CaIr (Pm-3m) | DFT-PBE | density: 9.72 g/cm³ | energy above competing phases: 386 meV/atom | cohesive energy: 4.63 eV/atom | states at Fermi level: 0.54 per eV per atom
cubic PbMnO3 | r2SCAN+U | formation energy: -1.55 eV per atom
CdAl2Se4 (I-42m), Vac_Cd^{0} defect, Cd-rich | r2SCAN+rVV10 | formation energy: 2.82 eV
(10-13) BaPtCu surface (P63/mmc) | DFT-r2SCAN | surface energy: 0.82 J/m²
Si: the Si(001) surface with 2 N, 1 O and 1 H added, and 1 Si removed, structure 63af99 | Our DFT code (PBEsol) | energy from the start: 0.97 eV
TiTe3 (P21/m) | r2SCAN+rVV10 | formation energy: -0.58 eV per atom
aluminum-doped 4H-SiC with a doping concentration of 10^17.4 cm⁻³, grown at 1200 °C and anion share 1 | VASP (PBEsol with hybrid band edges) | log10 of the holes per cm³: 15.50 | supersaturation: -0.609 eV
Zr2InN MAX phase | r2SCAN+rVV10 | net magnetic moment: 0.00 μB per atom